Computed values

Within DFT (PBEsol), the (100) surface of tetragonal RuGeSi (No. 129) (10.2 Å film) is found to have a mean density of states in a window of roughly ±0.2 eV centred on E$_{F}$ of 0.360 states/eV per atom.
Within HISS, the (001) surface of Ti3Zn2O (P4132) (10.1 Å film) is found to have a mean density of states in a window of roughly ±0.2 eV centred on E$_{F}$ of 0.393 states/eV per atom.
HfNb2P (Cmcm) was studied in r2SCAN+SOC, where its mean density of states in a window of roughly ±0.2 eV centred on E$_{F}$ equals 0.402 states/eV per atom.
The (110) surface of tetragonal SrLa$_{2}$Ag (No. 99) (8.0 Å film) was studied in r2SCAN+D3(BJ)-ATM+SOC, where its mean density of states in a window of roughly ±0.2 eV centred on E$_{F}$ equals 1.152 states/eV per atom.
Within r2SCAN+rVV10+SOC, a freestanding sheet of orthorhombic TaMoSe$_{4}$ (No. 51) (3 layers) is found to have a mean density of states in a window of roughly ±0.2 eV centred on E$_{F}$ of 0.513 states/eV per atom.
A (001) slab of SrCa$_{4}$Au$_{2}$ (about 8 Å thick (on the ordered crystal's own axes)) was studied in AM05, where its mean density of states in a window of roughly ±0.2 eV centred on E$_{F}$ equals 0.562 states/eV per atom.
Within DFT-LDA, the (110) surface of tetragonal Zr$_{2}$InAl (No. 123) (4.3 Å film) is found to have a mean density of states in a window of roughly ±0.2 eV centred on E$_{F}$ of 1.891 states/eV per atom.
monoclinic HfTiGe$_{4}$ (No. 12) was studied in SOGGA, where its mean density of states in a window of roughly ±0.2 eV centred on E$_{F}$ equals 0.534 states/eV per atom.
The (11$\bar{2}$0) surface of trigonal Ti$_{3}$VC$_{2}$P$_{2}$ (No. 156) (7.8 Å film) was studied in DFT (PBEsol), where its mean density of states in a window of roughly ±0.2 eV centred on E$_{F}$ equals 0.460 states/eV per atom.
Within r2SCAN+SOC, the (110) surface of Mg4Rh5Zn (P4/mmm) (4.3 Å film) is found to have a mean density of states in a window of roughly ±0.2 eV centred on E$_{F}$ of 1.371 states/eV per atom.
The (110) surface of tetragonal Pt$_{5}$Ag (No. 123) (5.9 Å film) was studied in HSE06 hybrid DFT, where its mean density of states in a window of roughly ±0.2 eV centred on E$_{F}$ equals 0.674 states/eV per atom.
The (11-20) surface of RuPt2Au (R-3m) (4.1 Å film) was studied in r2SCAN meta-GGA, where its mean density of states in a window of roughly ±0.2 eV centred on E$_{F}$ equals 1.348 states/eV per atom.
The (100) surface of orthorhombic MoNiSi (No. 62) (6.0 Å film) was studied in HSE06 hybrid DFT, where its mean density of states in a window of roughly ±0.2 eV centred on E$_{F}$ equals 0.342 states/eV per atom.
Within DFT-LDA, the (110) surface of monoclinic Sc$_{2}$Hf$_{2}$N$_{3}$ (No. 12) (9.1 Å film) is found to have a mean density of states in a window of roughly ±0.2 eV centred on E$_{F}$ of 0.608 states/eV per atom.
The (10$\bar{1}$0) surface of hexagonal LaPdGa (No. 189) (12.4 Å film) was studied in r2SCAN+rVV10+SOC, where its mean density of states in a window of roughly ±0.2 eV centred on E$_{F}$ equals 0.678 states/eV per atom.
The (10$\bar{1}$0) surface of trigonal FeCo$_{3}$Ni$_{8}$ (No. 162) (11.0 Å film) was studied in GAM, where its mean density of states in a window of roughly ±0.2 eV centred on E$_{F}$ equals 1.337 states/eV per atom, its spin polarisation of the electronic states near the Fermi level equals -72.44 % and its largest on-site spin moment equals 2.983 μB.
monoclinic Cs$_{2}$Po$_{5}$ (No. 12) was studied in vdW-DF-C09, where its mean density of states in a window of roughly ±0.2 eV centred on E$_{F}$ equals 0.125 states/eV per atom.
Within r2SCAN meta-GGA, the (110) surface of tetragonal Mg$_{4}$ZrAg$_{5}$ (No. 123) (4.5 Å film) is found to have a mean density of states in a window of roughly ±0.2 eV centred on E$_{F}$ of 0.693 states/eV per atom.
The (001) surface of V11Fe (Immm) (18.6 Å film) was studied in HSE06 hybrid DFT, where its mean density of states in a window of roughly ±0.2 eV centred on E$_{F}$ equals 0.894 states/eV per atom.
The (10$\bar{1}$1) surface of rhombohedral La$_{4}$InGa$_{2}$ (No. 166) (4.5 Å film) was studied in HSE06 hybrid DFT, where its mean density of states in a window of roughly ±0.2 eV centred on E$_{F}$ equals 0.996 states/eV per atom.
Within DFT (PBEsol), the (10$\bar{1}$1) surface of hexagonal dihafnium sulfide (Hf$_{2}$S) (No. 194) (8.4 Å film) is found to have a mean density of states in a window of roughly ±0.2 eV centred on E$_{F}$ of 0.816 states/eV per atom.
hexagonal Mg$_{3}$ZnAl$_{3}$Ge$_{2}$ (No. 189) was studied in HSE06 hybrid DFT, where its mean density of states in a window of roughly ±0.2 eV centred on E$_{F}$ equals 0.196 states/eV per atom.
Within r2SCAN meta-GGA, the (100) surface of ZnAl (P4/nmm) (12.7 Å film) is found to have a mean density of states in a window of roughly ±0.2 eV centred on E$_{F}$ of 0.325 states/eV per atom.
Within r2SCAN meta-GGA, the (10$\bar{1}$0) surface of rhombohedral Ti$_{2}$Ni$_{3}$Cu$_{3}$ (No. 155) (9.8 Å film) is found to have a mean density of states in a window of roughly ±0.2 eV centred on E$_{F}$ of 0.632 states/eV per atom.